Calculated properties

InAl3P2As2 (Pmm2) (-0.8% uniaxial strain along [100]) was studied in GLLB-SC, where its harmonic mean of the directional hole effective masses equals 0.315 mₑ.